Calculated properties

formula	case	theory	remark	result
Si	Sn(Si)–S(Si) pair, total magnetization (μB): 1 for q = +1, 0 for q = 0	r²SCAN	such values missed their lab check	relaxation energy (charge +1, from the geometry of charge 0) 0.01 eV; Huang Rhys factor (charge +1, from the geometry of charge 0) 0.43; effective phonon energy (charge +1, along the +1/0 configuration coordinate) 33 meV; relaxation energy (charge 0, from the geometry of charge +1) 0.01 eV; Huang Rhys factor (charge 0, from the geometry of charge +1) 0.42; effective phonon energy (charge 0, along the +1/0 configuration coordinate) 32 meV
Pt adatom on freestanding N-doped divacancy graphene with 4 N atoms substituted at the vacancy edge	at the relaxed adatom position	r2SCAN+rVV10	-	Bader charge of Pt 0.86 e; Hirshfeld moment of Pt 0.00 μB; net spin moment 0 μB; shortest Pt-N distance 1.95 Å